Computed values

Task: estimate the RPBE result for cobalt grain boundary diffusion in fcc copper at the Σ9 (221)[1$\bar{1}$0] symmetric tilt GB (remark: the same calculation in r2SCAN missed its lab check).
Answer: Co_Cu–V_Cu pair migration barrier along [1$\bar{1}$0] 0.26 eV, Co_Cu–V_Cu pair migration barrier along [11$\bar{4}$] 0.26 eV, barrier to cobalt migration by an interstitial or interstitialcy mechanism along [1$\bar{1}$0] 0.50 eV and barrier to cobalt migration by an interstitial or interstitialcy mechanism along [11$\bar{4}$] 0.50 eV